DFT results

r2SCAN run on InGaZnO4 (amorphous), Zn atom (bonded to 4 O; 3.13 Å from the defect) at an O vacancy holding one H (charge -1; as H on metal; the missing O was bonded to 1 In, 2 Ga and 1 Zn; nearest metals Ga at 2.0 Å, Zn at 2.0 Å, Ga at 2.2 Å, In at 2.4 Å and Zn at 3.3 Å) (remark: not checked against measurements; a learned potential made the glass; it may ionize in a larger cell; metals trap two of the electrons, and in HSE06 such forms are almost never as stable as charge +1; without the cell's charged background, about 0.2 eV higher per unit of positive charge; with the core hole its sign may differ) finished: initial-state contribution to the Zn 1s binding energy shift from the average over Zn atoms in the defect-free film = 0.09 eV, defect-induced initial-state shift in the Zn 1s binding energy of the same atom = 0.06 eV